r2SCAN meta-GGA predicts that ZrHf<sub>5</sub>N<sub>6</sub> in C2/m, monoclinic has a resistivity times mean free path along worst axis of 8.81 ×10⁻¹⁶ Ω m².
r2SCAN meta-GGA gives Mg2Ni6C in P4/mmm a states at the Fermi level of 0.14 per eV per atom.
HSE06 hybrid DFT gives C12H14O2 in P-1 a theoretical band gap of 3.16 eV.
r2SCAN+rVV10 predicts that AuNdBaSe<sub>2</sub>S in Cmcm, orthorhombic has a hole mass (along a) of 0.28 m_e, a hole mass (along b) of 0.84 m_e and a hole mass (along c) of 1.3 m_e.